Calculated properties

Y3Mg2AgAu3 [Amm2] was studied in r²SCAN, where its elastic constant (C11) equals 99.3 GPa, its elastic constant (C12) equals 71.9 GPa, its elastic constant (C13) equals 76.4 GPa, its elastic constant (C22) equals 115 GPa, its elastic constant (C23) equals 61.1 GPa and its elastic constant (C33) equals 112 GPa.
Within r²SCAN, HgGa4As4S [R3m, rhombohedral] is found to have an elastic constant (C11) of 127 GPa, an elastic constant (C12) of 39.5 GPa, an elastic constant (C13) of 35.7 GPa, an elastic constant (C33) of 148 GPa, an elastic constant (C44) of 35.2 GPa and an elastic constant (C14) of -11.7 GPa.
Within r2SCAN+rVV10, SrMgSbI [R-3m, rhombohedral] is found to have an elastic constant (C11) of 54.3 GPa, an elastic constant (C12) of 17.8 GPa, an elastic constant (C13) of 11.2 GPa, an elastic constant (C33) of 27.7 GPa, an elastic constant (C44) of 9.5 GPa and an elastic constant (C14) of 0.6 GPa.
Within r2SCAN+U, Bi17W3O33 [P1] is found to have an elastic constant (C45) of 2.0 GPa, an elastic constant (C46) of 1.8 GPa and an elastic constant (C56) of -0.8 GPa.
Within r²SCAN, MnAu4Sn [P4/mmm] is found to have an elastic constant (C11) of 122 GPa, an elastic constant (C12) of 108 GPa, an elastic constant (C13) of 102 GPa, an elastic constant (C33) of 172 GPa, an elastic constant (C44) of 29.7 GPa and an elastic constant (C66) of 49.0 GPa.
Within r²SCAN, Ce2Ni5B4 [C2/m, monoclinic] is found to have an elastic constant (C46) of -9.8 GPa.
Within r2SCAN+rVV10, C8H12BrNO3 [P1, triclinic] is found to have an elastic constant (C45) of 1.2 GPa, an elastic constant (C46) of 0.7 GPa and an elastic constant (C56) of -0.1 GPa.
Within r²SCAN, La2O2(SeO4) [C2/c, monoclinic] is found to have an elastic constant (C11) of 148 GPa, an elastic constant (C12) of 94.9 GPa, an elastic constant (C13) of 81.1 GPa, an elastic constant (C22) of 156 GPa, an elastic constant (C23) of 82.7 GPa and an elastic constant (C33) of 164 GPa.
CoIr2Ge4 [C2/m, monoclinic] was studied in r²SCAN, where its elastic constant (C11) equals 208 GPa, its elastic constant (C12) equals 110 GPa, its elastic constant (C13) equals 67.0 GPa, its elastic constant (C22) equals 154 GPa, its elastic constant (C23) equals 142 GPa and its elastic constant (C33) equals 242 GPa.
Within r²SCAN, Ba2BiGa11O20 [Cm, monoclinic] is found to have an elastic constant (C46) of 1.2 GPa.
Ba4YPt3O12 [C2/m, monoclinic] was studied in r²SCAN, where its elastic constant (C11) equals 165 GPa, its elastic constant (C12) equals 65.0 GPa, its elastic constant (C13) equals 81.2 GPa, its elastic constant (C22) equals 169 GPa, its elastic constant (C23) equals 79.3 GPa and its elastic constant (C33) equals 216 GPa.
Within r2SCAN+rVV10, KTh2Se6 [Immm, orthorhombic] is found to have an elastic constant (C11) of 105 GPa, an elastic constant (C12) of 25.1 GPa, an elastic constant (C13) of 25.6 GPa, an elastic constant (C22) of 134 GPa, an elastic constant (C23) of 22.5 GPa and an elastic constant (C33) of 48.7 GPa.